Within r2SCAN, a (100)-oriented Ga2AlN2P surface [#44] (t_film = 10.2 Å) is found to have an E_vac − E_VBM of 5.63 eV. Within MACE-MPA-0 (machine-learned potential), La8SiSb5Bi2 [Fmmm] (middle pair) is found to have an energy of the pair relative to the two isolated defects of 0.037 eV. Gold replacing molybdenum (Au_Mo) in Mo2C [#162] (5.56% Au-doped) was studied in r2SCAN, where its cell length a equals 5.217 Å, its cell parameter along the c axis equals 4.791 Å, its average bond length at the dopant site (3 nearest neighbors) equals 2.265 Å and its change in average atomic volume equals 1.072 %. Within PET-OMat-S (machine-learned potential), ordered Mg0.5Hg0.25Zn0.25S [#160] is found to have a Hill-averaged shear modulus G_H of 20.49 GPa, a Young's modulus (Voigt–Reuss–Hill average) of 54.78 GPa, an elastic stiffness coefficient c11 of 87.17 GPa, an elastic stiffness coefficient c12 of 40.05 GPa, an elastic stiffness coefficient c13 of 37.30 GPa and an elastic stiffness coefficient c33 of 100.2 GPa. Within PET-OMat-S+D3(BJ) (machine-learned potential), Bi4SeS3Cl4 [#6] (remark: doubtful: the cell and its end members may not have kept one structure) is found to have an energy of mixing ΔE_mix (reference states: BiSCl and BiSeCl, both in space group Pnma) of 4.771 meV/atom. Within MACE-MPA-0 (machine-learned potential), In substituting for Zn (site 3 of 4) in Cd4Zn4S7Se [P3m1] (1 in 12) is found to have a substitution energy of 0.65 eV. V2CoNi2Si4 [I4mm] was studied in r2SCAN, where its formation energy per atom equals -0.19 eV atom⁻¹. a (10-10)-oriented KLi2AsBr6 surface [#148] (t_film = 7.7 Å) was studied in HSE03, where its E_vac − E_VBM equals 6.92 eV. Within r2SCAN, a (001)-oriented MnGaGe surface [#139] (t_film = 17.2 Å) (remark: doubtful) is found to have a vacuum work function of 4.96 eV. V substituting for Ti in Ti2MnSe6 [C2/m] (1 in 6) was studied in rVV10, where its substitution energy equals 1.37 eV. Within PBEsol, a neutral cobalt-on-gold antisite defect (Co_Au) in AuCoO2 [#194] (supercell size: 32 atoms) (remark: doubtful: the moment doesn't fit the electron count, so bands are partly filled on this k-mesh) is found to have a net spin magnetization integrated over the cell of 2.157 μB and a largest local spin magnetic moment μ_spin of 1.774 μB. Within HSE06, a neutral P vacancy (9-fold site) in NbCoP [P31m] (27-atom cell, from the pure elements) (remark: doubtful: it includes the strain energy of another functional's geometry) is found to have a formation energy of 2.83 eV. a (101)-oriented CaMg5La4 surface [#123] (t_film = 15.4 Å) was studied in SOGGA, where its theoretical electronic band gap equals 0.00 eV. Pt2PdGe4 [#166] was studied in PBEsol, where its volume equals 17.4 Å^3/atom. A neutral missing gallium atom (v_Ga) in Zr4GaSb [#124] (24-atom cell, μ_i = μ_i(pure element)) was studied in PBEsol, where its formation energy equals 3.13 eV. a (11-20)-oriented Ca3N2 surface [#164] (t_film = 11.5 Å) was studied in PBEsol+D3(BJ), where its E_vac − E_VBM equals 2.93 eV. Within HISS, FeAu4 [#139] is found to have an electronic density of states near the Fermi level (within about 0.2 eV) of 0.262 states/eV per atom, an electron spin polarization in an energy window around E_F of -19.26 % and a largest local spin magnetic moment μ_spin of 3.518 μB. Within PBEsol, a slab model of the (100) surface of LaPtAuAl2 (about 9 Å thick, orientation given in the ordered crystal's axes, with cadmium in place of the outermost aluminum) is found to have an average nearest-neighbor distance ⟨d_NN⟩ of 2.637 Å, a separation of the outermost nuclei along the surface normal of 7.680 Å and a distance from a substituted site to the nearest host atom in the film of 2.718 Å. Within PBEsol, ordered In0.8Al0.2As0.8Sb0.2 [#8] is found to have a volume of 28.5 Å^3/atom. A neutral Zr-on-Ir antisite in ZrNbMoIr [F-43m] (32-atom cell, from the pure elements) was studied in PET-MAD-S 1.6 (machine-learned potential), where its formation energy equals 2.26 eV. Within MS-B86bl, the (100) surface of LaRhPdSi2 [I-4m2] (8.3 Å film) is found to have a vacuum work function of 3.84 eV. Cadmium replacing vanadium (Cd_V) in TaVO5 [#62] (substitution level 1/4) was studied in PBEsol, where its theoretical occupied-unoccupied gap equals 0.130 eV. Within HSE06, MgPd9Zn2 [#123] is found to have an electronic density of states near the Fermi level (within about 0.4 eV) of 0.639 states/eV per atom. Experiment gives SnS2 (P-3m1) an ionisation energy of 6.44 eV (single crystal, 300 K, slight surface contamination, possible band bending, XPS). A sheet of SnS2 [R-3m] (3 layers) was studied in r²SCAN+rVV10, where its E_vac − E_VBM equals 7.06 eV.